cubic BN (F-43m, #216), Si_B–Si_B center, minimum-energy configuration at every charge state
functional: HSE
remark: not checked against measurements
defect relaxation volume in charge state +1 at EF = E_VBM: 13.8 Å3
trace of the relaxation volume tensor for q = +1, EF at the CBM: 14.3 Å3
lower bound over defect orientations of the formation energy change per unit tensile biaxial strain in the (001) plane, charge +1, Fermi level at VBM: -561 meV/%
largest (most positive) strain derivative of the formation energy among defect orientations, (001) biaxial tension, charge state +1, Fermi level at the valence band maximum: -505 meV/%
rate of change of the formation energy with uniaxial-stress tensile strain along [110], q = +1, Fermi energy at the valence band edge, lowest value over orientations: -308 meV/%
upper limit over orientations of the formation energy vs. tensile strain slope, uniaxial stress along [110], charge +1, Fermi energy at the valence band edge: -202 meV/%

the transition state of the gas-phase reaction MoH2Cp2 + SiF(OH)(OSiH3)2 → MoH(OSiF(OSiH3)2)Cp2 + H2, singlet path; second reactant: a molecular model of a silanol beside a fluoride; surface modeled: silica
functional: ωB97X-D3(BJ)
r_Mo–H (breaking bond): 2.34 Å
MBO(Mo–H) for the breaking bond: 0.23
r_H–O (breaking bond): 1.78 Å
MBO(H–O) for the breaking bond: 0.02
Mo-O distance (forming bond): 2.76 Å
MBO(Mo···O) for the bond being formed: 0.17

N on O's site near the interface of amorphous Al2O3 on amorphous InGaZnO4, 2.6 Å into the amorphous Al2O3 from interface 2, at a site bonded to 2 Al
functional: HSE
remark: one site in one model; a metastable level; the glass itself may hold the carrier; not converged with the cell's size; its depth differs with its charge; this method missed its lab check
thermodynamic charge-state transition energy (+3/+2) measured from the valence band top of amorphous InGaZnO4: 0.52 eV
(+3/+2) charge transition level below the CBM of amorphous InGaZnO4: 2.10 eV
thermodynamic charge-state transition energy (+3/+2) measured from the valence band top of amorphous Al2O3: 0.30 eV
(+3/+2) charge transition level below the CBM of amorphous Al2O3: 5.14 eV

amorphous InGaZnO4 with 6.9 OH/nm², reaction O-H* + O-Zr(NEtMe)3* → (O)2Zr(NEtMe)2* + HNEtMe (later ligand exchange; following O-H* + Zr(NEtMe)4 → O-Zr(NEtMe)3* + HNEtMe; the grafted Zr is bonded to one O and one OH of the surface), 1.16 nm² supercell
functional: RPBE//r2SCAN+rVV10
remark: r2SCAN+rVV10 missed its lab check on barriers; a higher saddle may lie on the way; may be largely strain; one patch of a glass that a learned potential made; other bonds change too; the forward barrier counts from a state in which a bond has already changed; the saddle covers only a later part of the step; the saddle covers only part of the step; the saddle may be that of another motion
Ea,rev (from adsorbed products): 0.94 eV

clean monoclinic ZrO2(-111) surface, In atom (bonded to 3 C, and to O of the surface) of intact adsorbed InMe3, θ = 0.75 nm⁻²
functional: r2SCAN ΔSCF on r2SCAN+rVV10 geometries
remark: not checked against measurements
In 3d5/2 core-level shift vs. In bonded to 3 C in gas-phase TMIn: -1.69 eV
initial-state part of the In 3d5/2 binding-energy shift relative to In bonded to 3 C in gaseous InMe3: -0.40 eV
final-state (screening) contribution to the In 3d5/2 core-level shift relative to In bonded to 3 C in gaseous InMe3: -1.29 eV

cubic Y2O3, Si_Y–Zr_Y center, charge +1, spin 1/2, on the Y site with 6 O at a mean 2.28 Å and the Y site with 6 O at a mean 2.28 Å, about C1 symmetry, nucleus: O with 1 Zr at 2.19 Å and 3 Y at 2.25 to 2.34 Å, 2.19 Å from the atom with the most spin
functional: HSE
remark: this charge is never the stable one
local p-channel spin population (PAW-sphere projection): 0.008 electrons

hexagonal MoP (P-6m2, #187), Ge_Mo center, Δμi ≤ 0 and vacancy E_f ≥ 0 as the only bounds on the rich limits, no limits from other compounds
functional: r²SCAN
remark: not checked against measurements
defect formation energy of dissolved Ge, Mo-rich chemical potentials, bulk Ge reference: 4.37 eV
defect formation energy of dissolved Ge, P-rich chemical potentials, bulk Ge reference: 2.96 eV

amorphous In-Ga oxide (In:Ga = 2:1), O atom (bonded to 2 In and 1 Ga; 3.37 Å from the defect) at an O vacancy holding one H (charge +1; as H on metal; the missing O was bonded to 4 In; nearest metals In at 2.2 Å, In at 2.2 Å, In at 2.5 Å, In at 2.6 Å and Ga at 3.6 Å)
functional: LAK on r2SCAN geometries
remark: such values missed their lab check; a learned potential made the glass
¹⁷O quadrupolar coupling constant C_Q: 4.77 MHz

a Ga vacancy near the interface of Si3N4 on the polar faces of Al0.25Ga0.75N, 3.9 Å into the Al0.25Ga0.75N from interface 2, the N face, (000-1), of Al0.25Ga0.75N against Si3N4, at a site bonded to 4 N
functional: HISS
remark: one site in one model; the defect moves or rebonds away from this site; not converged with the cell's size; the same calculation in HSE06 missed its lab check
ε(-2/-3) − E_VBM, Al0.25Ga0.75N: 3.08 eV

gaseous 1,3-C4H6, name: 1,3-butadiene
functional: binary-encounter-Bethe (BEB) theory on G0W0 levels//ωB97X-D3(BJ)
remark: not checked against measurements
70 eV total electron ionisation (EI) cross-section: 10.3 Å²
100 eV total electron ionisation (EI) cross-section: 9.99 Å²
200 eV total electron ionisation (EI) cross-section: 7.84 Å²
500 eV total electron ionisation (EI) cross-section: 4.55 Å²
1000 eV total electron ionisation (EI) cross-section: 2.75 Å²

single Ir atom adsorbed on the pristine β-Mo2N(001) surface
functional: transition-state theory on RPBE with rev-vdW-DF2's prefactor
remark: the same calculation in r2SCAN+rVV10 missed its lab check on barriers; the adatom is metastable, as it's lower once it enters or rearranges the surface
Γ_hop per path in the easiest direction at 25 °C: 3.4e-13 s⁻¹
Γ_hop per path in the easiest direction at 100 °C: 2.8e-08 s⁻¹
Γ_hop per path in the easiest direction at 250 °C: 0.011 s⁻¹
Γ_hop per path in the easiest direction at 400 °C: 14 s⁻¹

CH3CH(CH3)NH2 on the Co/Si-terminated (110) surface of CoSi2
functional: rev-vdW-DF2
ΔZPE_ads: 0.07 eV
net QTAIM charge on the adsorbate: 0.11 e
change in work function due to adsorption of one adsorbate per 1.21 nm²: -0.91 eV
highest harmonic wavenumber of the adsorbate: 3378 cm⁻¹

t-Hf0.5Zr0.5O2 (100) slab in vacuum (P42/nmc, 8 cation layers), indexed with a = 3.6 Å, b = 3.6 Å, c = 5.2 Å, alternating Hf/Zr layers, coverage of 3 NH3 per 37 Å² surface cell on each side
functional: r2SCAN+rVV10
remark: not checked against measurements
relative change in interlayer spacing from the bulk value for cation layers 1 and 2 (layer 1 at the surface, mean of the two faces): -14.6 %
relative change in interlayer spacing from the bulk value for cation layers 2 and 3 (layer 1 at the surface, mean of the two faces): 10.4 %
relative change in interlayer spacing from the bulk value for cation layers 3 and 4 (layer 1 at the surface, mean of the two faces): -5.1 %
relative change in interlayer spacing from the bulk value for cation layers 4 and 5 (layer 1 at the surface, mean of the two faces): 4.7 %

gas-phase dissociative electron attachment e⁻ + GaCl2(OiPr) → GaCl(OiPr)⁻ + Cl
functional: CCSD(T)//ωB97X-D3(BJ)
remark: not checked against measurements
0 K thermochemical limit for the reaction: 1.51 eV

amorphous In-Ga-Zn oxide (In:Ga:Zn = 10:1:1), O atom (neighbours In at 2.13 Å (which has 5 O), In at 2.14 Å (5 O), In at 2.29 Å (5 O), In at 2.29 Å (5 O); 2.79 Å from the defect) at an O vacancy (charge +2; the missing O was bonded to 3 In and 1 Zn; nearest metals In at 2.0 Å, Zn at 2.2 Å, In at 2.2 Å, In at 2.9 Å and Zn at 3.1 Å)
functional: LAK with a full core hole on r2SCAN geometries
remark: such values missed their lab check; a learned potential made the glass; includes a lasting rearrangement of the glass
O K-edge absorption onset shift relative to the same atom without the defect: 0.37 eV
O K-edge absorption centroid shift relative to the same atom without the defect: -0.06 eV

(Sr, Ge) co-doped layered hexagonal GaN with 12.5% Sr and 12.5% Ge on the cation sites, layers held flat, relaxed lattice parameters and positions (zero stress), one Ga36Sr6Ge6N48 SQS, no configurational averaging
functional: GGA-PBEsol
remark: not checked against measurements
a-axis lattice parameter: 3.436 Å
cell length c: 4.756 Å

monoclinic HfO2(001) fluorinated with 7.6 bridging F per nm², then with O replaced by 2 F at a density of 5.7 per nm², recoil ejection of F from the surface, F bonded to 3 Hf atoms of the slab and 2.37 Å lower than the highest atom, initial velocity along the outward normal, 1.06 nm² supercell, T = 0 K
functional: r2SCAN molecular dynamics
remark: not checked against measurements; it passes close to another atom; a weaker kick sends it skimming sideways, and might free it in the end; from the kinematics of one elastic head-on hit from behind, so not a sputtering threshold
minimum incident He ion energy to reach the recoil threshold: 28.3 eV
minimum incident Ne ion energy to reach the recoil threshold: 16.3 eV
minimum incident Ar ion energy to reach the recoil threshold: 18.6 eV
minimum incident Kr ion energy to reach the recoil threshold: 27.0 eV
minimum incident Xe ion energy to reach the recoil threshold: 36.9 eV
lowest primary electron energy able to impart the threshold recoil: 126 keV

gaseous ZnBrI, name: bromoiodozinc
functional: binary-encounter-Bethe (BEB) theory on Hartree-Fock orbitals with an ωB97M-V threshold
remark: this method missed its lab check
peak total electron-impact ionisation cross-section: 11.7 Å²

Al(C2H5)(MeCp) adsorbed on Al-terminated D023-ZrAl3(110)
functional: rev-vdW-DF2
remark: some starts fell apart, so it may be short-lived
net QTAIM charge on the adsorbate: -0.48 e
change in work function due to adsorption of one adsorbate per 1.47 nm²: -0.39 eV
highest harmonic wavenumber of the adsorbate: 3137 cm⁻¹

NF3 adsorbed on bare Cu(100), coverage 0.99 per nm², intact
functional: r2SCAN+rVV10
remark: at best metastable, as a reacted form is lower in r2SCAN+rVV10
shortest interfacial N-Cu bond, adsorbate N to substrate Cu: 2.38 Å
largest Δr(F–N) upon adsorption: -0.003 Å

a-InGaZnO (In:Ga:Zn = 1:3:6), Ga atom (bonded to 4 O; 3.28 Å from the defect) at an O vacancy holding one H (charge -1; as H on metal; the missing O was bonded to 1 Ga and 3 Zn; nearest metals Zn at 1.5 Å, Ga at 1.7 Å, Zn at 2.0 Å, Zn at 2.3 Å and Ga at 3.5 Å)
functional: LAK on r2SCAN geometries
remark: such values missed their lab check; a learned potential made the glass; metals trap two of the electrons, and in HSE06 such forms are almost never as stable as charge +1
NQCC C_Q for Ga-71: -12.6 MHz

Si transport along the Σ11 (332)/[1-10] symmetric tilt grain boundary in face-centred cubic Al
functional: r²SCAN
remark: this method missed its lab check
segregation energy from the energetically most favorable site in bulk aluminum (negative if exothermic): -0.31 eV

wet-etch step in which H3PO4 and H3O⁺ in water jointly break the Si-O bond of the SiO2 cluster model Si(OSiH3)2F-OSiH3, associative mechanism, 3 additional explicit waters, preformed etchant complex at 1 mol/L
functional: ωB97M-V/SMD//B3LYP-D4
remark: this method missed its lab check
relative electronic energy of TS1 (Si–O bond forming, separated reactants = 0): -27.6 kJ/mol
first-intermediate (adduct) electronic energy relative to the free reactants: -36.4 kJ/mol
electronic energy of TS2 (H transfer) relative to the separated reactants: -11.5 kJ/mol
electronic energy of the second intermediate (adduct) relative to the isolated reactants: -17.1 kJ/mol
third-step (Si–O bond scission) transition-state electronic energy relative to the reactants at infinite separation: -12.9 kJ/mol

(10-10) surface of AlN with one NH2 group on each outermost aluminum atom and one hydrogen atom on each outermost nitrogen atom, reaction N-H* + SiH2(NEt2)2 → N-SiH2(NEt2)* + HNEt2 (first ligand exchange), cell area 0.93 nm²
functional: r2SCAN+rVV10
ZPE correction to the pre-reaction adsorption energy: 0.00 eV
zero-point contribution to the reaction energy, with reactants and products each at infinite separation: 0.00 eV

a Si vacancy near the interface of SiO2 on 4H-SiC(1-100), 3.8 Å into the 4H-SiC from interface 2, at a site bonded to 4 C
functional: HSE
remark: one site in one model; one charge is only metastable; this method missed its lab check
E_opt(-3 → -4) above EV of 4H-SiC: 3.73 eV
E(q = -4, geometry of q = -3) − E(q = -4, relaxed geometry): 0.40 eV
E_opt(-4 → -3) above EV of 4H-SiC: 2.98 eV
E(q = -3, geometry of q = -4) − E(q = -3, relaxed geometry): 0.36 eV
total mass-weighted displacement, -3/-4: 0.8 amu^½ Å

orthorhombic Mo2C (Pbcn, #60), S trapped at a vacancy of C, S coordinated by 6 Mo, vacancy formation energy included, S from H2S releasing H2, removed C referenced to elemental C
functional: RPBE on rescaled r2SCAN geometries
remark: not checked against measurements
dissolution energy neglecting zero-point vibrations: 2.39 eV
ΔE_sol (with r2SCAN ZPE correction): 2.33 eV

amorphous SiO2 slab carrying 4.1 F atoms per nm² of surface, etch step (*O)SiF3 + NF3(g) → *ONF2 + SiF4(g) (NF3 breaking the last Si-O back bond; once the site has reacted with 1 HF), reacting Si initially has nearest neighbors F at 1.56, 1.57 and 1.57 Å and O at 1.61 Å and loses its bond to the one at 1.61 Å, 1.45 nm² cell
functional: rev-vdW-DF2//r2SCAN+rVV10
remark: not checked against measurements; a better way to the gas may need less; one patch of a glass that a learned potential made; one site of one small amorphous model; the surface is metastable, as it has a lower form
desorption energy E_des of the volatile product: 0.23 eV

a-InGaZnO (In:Ga:Zn = 1:4:1), O atom (bonded to 2 Ga and 1 Zn; 2.91 Å from the defect) at an O vacancy holding two H (charge 0; as two H on metals; the missing O was bonded to 3 Ga; nearest metals Ga at 2.1 Å, Ga at 2.3 Å, Ga at 2.9 Å, Zn at 3.0 Å and Ga at 3.2 Å)
functional: r²SCAN
remark: such values missed their lab check; a learned potential made the glass; includes a lasting rearrangement of the glass
¹⁷O quadrupolar coupling constant C_Q: 4.66 MHz
EFG asymmetry parameter η: 0.69

interstitial hydrogen near the interface of an Al2O3 layer on In-terminated InP(001), 6.1 Å into the InP from interface 2, the lower cation-terminated (001) face of InP against Al2O3, bonded to 1 P at charge +1, bonded to 1 In at charge -1, Fermi level at the VBM of InP, against H2 molecules
functional: HSE
remark: one site in one model; its depth differs with its charge; not checked against measurements
ΔEf, charge state -1: 2.69 eV

β-Si3N4(0001) covered with NH2 (6.0 nm⁻²) and NH (6.0 nm⁻²), those unreacted N-H bonds that were held in place (19 per cell) around the step N-H* + SiMe3(NMe2) → N-SiMe2(NMe2)* + CH4, 1.5 nm² surface cell
functional: finite-field PBEsol
remark: not checked against measurements; each bond is taken as a local mode
combined infrared band strength of their stretches prior to the step, for polarisation normal to the surface: 220 km/mol

interstitial In near the interface of amorphous HfO2 on amorphous In3GaZn2O8, 5.3 Å into the amorphous HfO2 from interface 1, bonded to 6 O at charge +3, bonded to 1 Hf + 4 O at charge +1
functional: HSE
remark: one site in one model; one charge is only metastable; includes a wider rearrangement of the stack; the defect moves or rebonds away from this site; not converged with the cell's size; its depth differs with its charge; this method missed its lab check
thermodynamic charge-state transition energy (+3/+2) measured from the valence band top of amorphous In3GaZn2O8: 2.69 eV
(+3/+2) charge transition level below the CBM of amorphous In3GaZn2O8: -0.42 eV
thermodynamic charge-state transition energy (+3/+2) measured from the valence band top of amorphous HfO2: 3.15 eV
(+3/+2) charge transition level below the CBM of amorphous HfO2: 2.40 eV
thermodynamic charge-state transition energy (+3/+1) measured from the valence band top of amorphous In3GaZn2O8: 2.40 eV
(+3/+1) charge transition level below the CBM of amorphous In3GaZn2O8: -0.13 eV

sapphire (Al2O3), Cl_O–Zn_Al center, charge +1, spin 1/2, about C1 symmetry, nucleus: O with 3 Al at 1.82 to 1.92 Å, 2.68 Å from the atom with the most spin
functional: PBEsol on HSE06 geometries
¹⁷O hyperfine coupling (Axx + Ayy + Azz)/3: -3.79 MHz
anisotropic ¹⁷O hyperfine coupling constant b (A∥ = a + 2b): -7.65 MHz
quadrupolar coupling constant χ of oxygen-17: 2.87 MHz
Voronoi atomic spin population ρ: 0.047 electrons